First-principles data

Crystal	System	Functional	Remark	log10 of the forward reaction rate per site in s⁻¹ at unit coverages and 200 °C	log10 of the forward reaction rate per site in s⁻¹ at unit coverages and 300 °C	log10 of the forward reaction rate per site in s⁻¹ at unit coverages and 400 °C
hydrogen-assisted abstraction MoO₂F₂* + H* → MoO₂F* + HF* on Mo(110) precovered with 10.7 H per nm²	1.12 nm² surface supercell	harmonic transition-state theory on rev-vdW-DF2	this method missed its lab check on clean surfaces' barriers; the barrier may be too high, as the path starts above the reactants' lowest state; only an estimate, as no saddle converged; may be too fast, as any rise to the separated fragments isn't counted	-6.3	-2.9	-0.4